Compound & Symmetry & Case & Functional & Result \\
\hline
(1 1 0)-oriented Sr4ZnIn surface & P4/mmm, No. 123 & 11.2-Å-thick slab & r²SCAN & mean nearest-neighbour distance 3.335 Å; slab thickness between the outermost nuclei 8.730 Å; minimum distance between any two atoms 3.223 Å \\
(0 0 1)-oriented Sr3Au2Sn2 surface & C2/m, No. 12 & 15.1-Å-thick slab & r²SCAN & mean nearest-neighbour distance 2.987 Å; slab thickness between the outermost nuclei 13.04 Å; minimum distance between any two atoms 2.704 Å \\
Zr3S5Te & P31m, No. 157 & freestanding sheet, 2L & HSE06+D3 & mean nearest-neighbour distance 2.593 Å; thickness d from the bottommost to the topmost atom 9.691 Å; avg. interlayer spacing 6.382 Å \\
(1 0 0)-oriented SrPdZnGa2 surface & I-4m2, No. 119 & 6.6-Å-thick slab & r²SCAN & mean nearest-neighbour distance 2.637 Å; slab thickness between the outermost nuclei 4.605 Å; minimum distance between any two atoms 2.451 Å \\